{"formula": "FeMoSbO6", "sg": "P42nm", "xc": "r2SCAN+U", "magnetization M [μB/atom]": 0.00}
{"formula": "Hf2TaNbGe2", "sg": "Immm", "xc": "r²SCAN", "density of electronic states at εF [per eV per atom]": 0.37}
{"formula": "C16H14ClNO3S", "sg": "P1", "xc": "r2SCAN+rVV10", "VB1–VB2 splitting [eV]": 0.29}
{"formula": "distorted infinite-layer CaFeO2", "xc": "r2SCAN+U", "stiffness coefficient c11 [GPa]": 300, "stiffness coefficient c12 [GPa]": 79.0, "stiffness coefficient c13 [GPa]": 72.2, "stiffness coefficient c33 [GPa]": 106, "stiffness coefficient c44 [GPa]": 27.9, "stiffness coefficient c66 [GPa]": 60.2}
{"formula": "NaPd2PtSi2 (sodium palladium platinum silicide)", "sg": "Imm2", "xc": "r²SCAN", "average QTAIM atomic volume of Na [Å^3]": 9.1, "average QTAIM atomic volume of Pd [Å^3]": 20.0, "average QTAIM atomic volume of Pt [Å^3]": 23.7, "average QTAIM atomic volume of Si [Å^3]": 12.7}
{"formula": "SrCuGaSi2 (strontium copper gallium silicide)", "sg": "I-4m2", "xc": "r²SCAN", "mean atoms-in-molecules (AIM) charge on Sr [e]": 1.36, "mean atoms-in-molecules (AIM) charge on Cu [e]": -0.22, "mean atoms-in-molecules (AIM) charge on Ga [e]": 0.04, "mean atoms-in-molecules (AIM) charge on Si [e]": -0.59}
{"formula": "CsHgNiCl6 (cesium mercury nickel chloride)", "sg": "C2", "xc": "r2SCAN+U+rVV10", "NN Ni–Cl separation [Å]": 2.34, "NN Hg–Cl separation [Å]": 2.51, "NN Cs–Cl separation [Å]": 3.42}
{"formula": "Ru-Ir-Zn compound Ru4Ir5Zn", "sg": "P4/mmm", "xc": "r²SCAN", "remark": "metallic, and in good metals electrons carry most of the heat", "K/G": 1.68, "compressional wave velocity [km s⁻¹]": 5.73, "shear wave velocity [km s⁻¹]": 3.30, "average sound velocity [km s⁻¹]": 3.67, "Debye temperature θD [K]": 454, "amorphous limit of the lattice thermal conductivity [W/(m K)]": 1.2}